Calculated properties

Task: estimate the DFT-r2SCAN result for the (101) surface of tetragonal Cu2Pt3W [P4/mmm] (10.7 Å slab).
Answer: N(E) within ~0.2 eV of EF 0.595 states/eV per atom

Q: What does DFT-HSE06 give for orthorhombic AsFrLi2 [Pmmn]?
A: The electron effective mass m* is 0.18 m_e.

Task: estimate the PET-OMat-S (machine-learned potential) result for a neutral yttrium-on-potassium antisite (Y_K) (site 2 of 2) in monoclinic BiK2S4Y [P2/m] (supercell size: 32 atoms, reference: pure elements).
Answer: E_f 1.29 eV

Task: estimate the DFT-r2SCAN result for Ti3InS6 [R-3].
Answer: volume per atom 23.3 Å^3/atom

Task: estimate the DFT-HSE06 result for the (100) surface of GdCrO3 [Pnma] (11.0 Å film) (remark: not the ground state).
Answer: ionisation energy 5.80 eV

Task: estimate the PET-OMat-S (machine-learned potential) result for orthorhombic CrFe6Mn3Mo2 [Immm].
Answer: heat of formation 0.07 eV atom⁻¹

Task: estimate the DFT-r2SCAN result for a carbon-on-nitrogen substitution (C_N) in tetragonal NPdVZr2 [P4/mmm] (1 in every 6 substituted).
Answer: electron spin polarization in an energy window around EF -10.53 %

Q: What does DFT-r2SCAN give for the (11-20) surface of trigonal CCrMoN [P3m1] (7.0 Å slab)?
A: The surface formation energy is 2.99 J/m².

Q: What does r2SCAN+D3(BJ) give for the neutral oxygen interstitial (O_i) in trigonal AsHfMo [P31m] (periodic cell with 27 atoms)?
A: The N(E) within ~0.4 eV of EF is 0.366 states/eV per atom.

Task: estimate the r2SCAN+rVV10 result for a neutral Rh-on-Co antisite (next to 6 Co, 4 Pt and 2 Rh) in RhCo5Pt2 [I4/mmm] (32-atom cell).
Answer: N(E) within ~0.4 eV of EF 0.879 states/eV per atom, electron spin polarization in an energy window around EF -64.06 %, total magnetization of the cell 46.88 μ_B and largest local spin magnetic moment μ_spin 2.183 μ_B

Q: What does DFT-r2SCAN give for the neutral boron interstitial (B_i) in hexagonal CuIn [P63/mmc] (supercell of 24 atoms, under copper-rich conditions) (remark: doubtful)?
A: The E_f is 1.77 eV.

Q: What does DFT-r2SCAN give for a neutral platinum-on-tantalum antisite (Pt_Ta) in tetragonal NiPt9Ta2 [P4/mmm] (periodic cell with 24 atoms)?
A: The N(E) within ~0.4 eV of EF is 0.795 states/eV per atom, the electron spin polarization in an energy window around EF is -20.90 %, the total magnetization of the cell is 4.252 μ_B and the largest local spin magnetic moment μ_spin is 1.193 μ_B.